First-principles data

| formula | case | theory | remark | initial-state oxygen 1s core-electron binding energy minus its mean value in the film without defects [eV] | defect-induced initial-state shift in the O 1s binding energy of the same atom [eV] |
|---|---|---|---|---|---|
| amorphous phase of In-Ga-Zn-O with 5:1:6 cation stoichiometry | O atom (of a hydroxyl; neighbours Zn at 2.03 Å (which has 4 O), In at 2.28 Å (5 O), In at 2.28 Å (5 O); H at 0.986 Å; 0.99 Å from the defect) at an O vacancy holding two H (charge 0; as one H on metal and a hydroxyl; the missing O was bonded to 2 In and 1 Ga; nearest metals Ga at 1.9 Å, In at 2.3 Å, In at 2.5 Å, Zn at 3.2 Å and Zn at 3.8 Å) | DFT-r2SCAN | not checked against measurements; a learned potential made the glass; it may ionize in a larger cell; with the core hole its sign may differ | 0.90 | 1.16 |